DFT results

ordered MgHfSb<sub>0.25</sub>As<sub>0.75</sub> (Amm2)
functional: r²SCAN
V/N: 20.8 Å3/atom

AsP (C2/m)
functional: rVV10
V/N: 22.2 Å3/atom

Sc<sub>3</sub>MnNi<sub>6</sub>Cu<sub>6</sub> (R3)
functional: GGA-PBEsol
V/N: 12.8 Å3/atom

β-PtO<sub>2</sub>
functional: r²SCAN+D3(BJ)
V/N: 10.6 Å3/atom